Q: What does PBEsol give for orthorhombic ruthenium platinum oxide RuPtO4 [Cmmm, orthorhombic]?
A: The longest distance from Pt to its first shell of neighbours is 2.006 Å.

Task: estimate the PBE result for monoclinic cobalt platinum germanide CoPt3Ge4 [Pm, monoclinic] ((010) plane strained biaxially by -1.6%).
Answer: longest distance from Pt to its first shell of neighbours 3.010 Å and strain normal to the (010) plane 1.965 %

Q: What does PBEsol give for monoclinic Pt2Ni2SiGe3 [Pm, monoclinic] (-0.5% uniaxial deformation along [001])?
A: The longest distance from Pt to its first shell of neighbours is 2.898 Å and the mean transverse strain is 0.179 %.

Task: estimate the PBE result for orthorhombic intermetallic Fe4PtNi3 [Cmmm, orthorhombic] (+2% uniaxial deformation along [010]).
Answer: longest distance from Pt to its first shell of neighbours 2.613 Å and mean transverse strain -0.618 %